Within DFT-HSE06, Tl2PuSbTe4 (P2/m) is found to have a computed smallest direct gap of 1.09 eV. Cd1 F6 Sn1 (R-3, rhombohedral) was studied in DFT-HSE06, where its computed smallest direct gap equals 6.25 eV, its computed band gap including spin-orbit coupling equals 6.24 eV and its computed min. direct gap (incl. SOC) equals 6.24 eV.